Calculated properties

According to r2SCAN, a (310)-oriented tetragonal Mg2VRh5B2 surface (P4/mbm) (V2Rh2B2 termination above Mg) has an electron work function of 4.6 eV.

At the r2SCAN+rVV10 level, monoclinic YBrCl2 (C2/m) shows a single-layer thickness (outermost atoms, center to center) of 3.21 Å, a relaxation strain of the exfoliated layer of 0.0 %, a d_interlayer (bulk) of 6.04 Å and a minimum interlayer atom–atom distance of 3.71 Å.

At the PBE0 level, a complex of B incorporated on the Al sublattice and Ga incorporated on the Al sublattice (B_Al–Ga_Al) in w-AlN shows a binding energy Eb ((B_Al–Ga_Al)⁺¹ from B_Al⁺¹ + Ga_Al⁰, isolated defects minus complex) of 0.06 eV and a binding energy Eb ((B_Al–Ga_Al)⁰ from B_Al⁰ + Ga_Al⁰, isolated defects minus complex) of 0.07 eV.

At the r2SCAN level, the (102) surface of CaTaRh2 (P4/mmm) (ending in Rh over CaTa) shows an electron work function of 3.9 eV.

According to r2SCAN+rVV10, the (001) surface of C20H28N8Na2NiO6 (P-1) (ending in N (out of CN) over half a plane of H, C (out of CN), half a plane of H, C, N (out of CN), half a plane of H, H, C, N, C (out of CN) and H) has an occupied surface-state energy referenced to the valence band top of 0.11 eV and a mean in-plane tensile surface stress of 0.0 N/m.

According to r2SCAN with HSE06 band edges, Sn incorporated on the Sb sublattice (Sn_Sb) in orthorhombic ZnSb (in the growth that favours it most) has a defect formation energy of the 0 charge state for EF at the valence band edge of 0.61 eV and a defect formation energy of the -1 charge state for EF at the valence band edge of 0.62 eV.

At the r2SCAN+rVV10 level, Hg3Te2Se (Imm2) shows a formation energy per atom of -0.2 eV per atom.

According to r2SCAN, a neutral Ru-site vacancy (V_Ru) in monoclinic Ca2RuIrO6 (C2/m) (Ru-rich) has an E_f of 2.4 eV.